{"formula": "Ru_Ta defect 2.2 Å below the Ta(110) surface", "xc": "RPBE on rescaled rev-vdW-DF2 geometries", "remark": "the same calculation in rev-vdW-DF2 missed its lab check on pure metals", "ΔE_sub (Ru from Ru(s), Ta to Ta(s)) [eV]": -0.84, "energy of segregation from the corresponding site 4.6 Å deep to this site (negative if favorable) [eV]": 0.30}
{"formula": "C4* (star) → CCC* + C* on TaSi₂(101̄2) (Si-terminated)", "case": "star-C4: three bare carbon atoms around a fourth", "xc": "harmonic transition-state theory on RPBE//rev-vdW-DF2", "remark": "the surface itself rearranges; a lower minimum than the products' lies just after the saddle", "log10 of the reverse reaction rate per site in s⁻¹ at unit coverages and 300 °C": 7.5}